DFT results

compound & space group & case & method & remark & isotropic ²⁷Al hyperfine coupling a [MHz] & axial ²⁷Al hyperfine coupling b (A∥ = a + 2b) [MHz] \\
\hline
alpha-aluminum(III) oxide & - & Vac(O)–N(O) center, charge +2, spin 1/2, about C1 symmetry, nucleus: Al with 4 O at 1.75 to 1.96 Å and 1 N at 1.86 Å, 1.86 Å from the atom with the most spin & PBEsol on HSE06 geometries & the isotropic part lacks core polarization & -29.0 & 0.99 \\
wurtzite aluminium nitride & #186 & C(i) center, charge +3, spin 1/2, about C3v symmetry, nucleus: Al with 4 N at 1.87 to 1.92 Å, 3.94 Å from the atom with the most spin, mean of 3 alike & DD-PBE0 on HSE06 geometries & this charge is never the stable one; a lower, rearranged state exists; the isotropic part lacks core polarization & 3.58 & 0.28 \\